First-principles data

We ran transition-state theory on PBE0-D3(BJ) on the gas-phase reaction Mn(EtCp)2 + H2O → Mn(EtCp)(OH) + EtCpH (remark: not checked against measurements; a ground state's spin is unsure; the products need a change of spin; the barrier from the reactants' complex may be much higher) and found that its decadic logarithm of the rate per molecule (s⁻¹) at T = 200 °C with 100 Pa of the co-reactant is -13.4, its decadic logarithm of the rate per molecule (s⁻¹) at T = 300 °C with 100 Pa of the co-reactant is -10.6 and its decadic logarithm of the rate per molecule (s⁻¹) at T = 400 °C with 100 Pa of the co-reactant is -8.6. We ran r2SCAN+rVV10 on the band of the antisymmetric deformation of CH3 bonded to C (mixed with the scissor of CH2 bonded to C and N; antisymmetric deformation of CH3 bonded to N; 8 modes per cell) at the reacting site after the step O-H* + Hf(NEtMe)4 → O-Hf(NEtMe)3* + HNEtMe on (101) surface of α-cristobalite SiO2 with 4.9 Q³ silanols/nm² (1.6 nm² surface cell) (remark: the product may have lower forms) and found that its band composition (share of the assigned motion) is 56 %. When an O atom (neighbours Zn at 1.96 Å (which has 4 O), Zn at 2.02 Å (4 O), Zn at 2.06 Å (4 O), In at 2.22 Å (5 O)) in InGaZnO4 (amorphous, quench rate = 270 K/ps) (non-defective cell, melt-quench realization 6) is calculated with r2SCAN meta-GGA (remark: not checked against measurements; a learned potential made the glass), the ΔEB(O 1s, initial state) with respect to the pristine-film O average is 0.40 eV. When W (Im-3m) (in uniaxial strain normal to (110), lateral lattice held) is calculated with r2SCAN meta-GGA, the spacing of the W-W neighbours stretched most by the load at 15% strain in tension is 3.023 Å, the spacing of the W-W neighbours stretched most by the load at 18% strain in tension is 3.081 Å and the spacing of the W-W neighbours stretched most by the load at 21% strain in tension is 3.138 Å. When atomic Al adsorbed on the Al/Cu-terminated surface of (20-1)-oriented C2/m CuAl (reconstructed within the 1×1 surface cell to the lowest energy found, bulk cell angle β = 125°) is calculated with r2SCAN meta-GGA (remark: not checked against measurements; this form of the face wouldn't be stable in equilibrium), the jump attempt frequency along [0-10] in Vineyard's harmonic transition state theory is 2.6 THz and the imaginary frequency of the transition state for diffusion along [0-10] (absolute value) is 3.3 THz. We ran r2SCAN+rVV10 on polar orthorhombic (Pca21) Hf0.5Zr0.5O2 with Ti on 6.25% of the cation sites (in-plane lattice fixed to the polar phase's (111) plane at +1% biaxial strain, most stable orientation of this phase, one Hf15Zr15Ti2O64 special quasirandom structure) (remark: not checked against measurements) and found that its computed band gap (counting any defect levels) is 3.39 eV. When the gas-phase dissociative ionization e⁻ + VO(OMe) → V(OMe) + O⁺ + 2 e⁻ is calculated with B2GP-PLYP-D3(BJ)//ωB97X-D3(BJ) (remark: not checked against measurements), the thermochemical reaction threshold ΔE(0 K) is 20.34 eV. When zinc blende Al0.83Sc0.17N with In on 2.08% of the cation sites (stress-free, one quasi-random Al39Sc8InN48 cell) is calculated with r2SCAN meta-GGA (remark: not checked against measurements), the a lattice parameter is 4.466 Å. When polar orthorhombic (Pca21) Hf0.5Zr0.5O2 with Mg on 3.12% of the cation sites and compensating vacancies on 1.56% of the O sites (-1% biaxially strained (001) film, disorder represented by a single Zr16Hf15MgO63 SQS, concerted polarization flip, polar and spacer layers exchanging roles) is calculated with r2SCAN+rVV10, the cell volume per cation at the saddle point is 33.05 Å3 and the computed band gap (at the transition state) is 4.39 eV. We ran ωB97M-V//ωB97X-D3(BJ) on the gas-phase dissociation RuOI2⁻ → RuI2⁻ + O (remark: not checked against measurements; unsure, as CCSD(T) disagrees) and found that its 0 K dissociation energy is 4.34 eV. When the vacancy–vacancy complex (Vac_O–Vac_O) in rhombohedral AlLaO3 (R-3c) (most favourable atomic arrangement for each defect charge) is calculated with HSE06 hybrid DFT (remark: rough, as the host's stress is far from linear; a doubtful electronic state; its two charges lie on unlike sites or axes; not checked against measurements), the pressure coefficient of the (+2/+1) charge transition level with respect to the valence band edge is -7 meV/GPa and the pressure derivative of the (+2/+1) level depth below the conduction-band minimum is -2 meV/GPa. When orthorhombic PtTiSi (Pnma) (r2SCAN-relaxed structure, b < a < c) is calculated with r2SCAN + Boltzmann transport with a constant mean free path (remark: this method missed its lab check; a component's sign depends on the scattering that is assumed), the ordinary Hall effect (OHE) coefficient in a weak a-axis magnetic field at 295 K (negative for electrons) is 4.62 ×10⁻¹⁰ m³/C, the ordinary Hall effect (OHE) coefficient in a weak b-axis magnetic field at 295 K (negative for electrons) is 88.2 ×10⁻¹⁰ m³/C, the low-field ordinary RH (295 K, H ∥ c) is 49.9 ×10⁻¹⁰ m³/C and the direction-averaged ordinary low-field Hall coefficient RH at 295 K (negative for electrons) is 47.6 ×10⁻¹⁰ m³/C.